{"formula": "Co-Zn-In compound Co2ZnIn", "sg": "Pmmm, #47", "xc": "DFT (r2SCAN)", "reflectance at a wavelength of 450 nm [%]": 44, "reflectance at a wavelength of 550 nm [%]": 44, "reflectance at a wavelength of 633 nm [%]": 39, "reflectance at a wavelength of 650 nm [%]": 38}